the Σ99 (557)[1-10] symmetric tilt grain boundary in diamond-cubic C by r²SCAN (remark: a lower structure may exist) => shortest C-C distance 1.46 Å
Σ3 (22-1)/(001)[1-10] asymmetric tilt grain boundary in rock-salt TiC by r²SCAN => shortest C-C distance 1.39 Å, shortest C-Ti distance 2.02 Å, shortest Ti-Ti distance 2.89 Å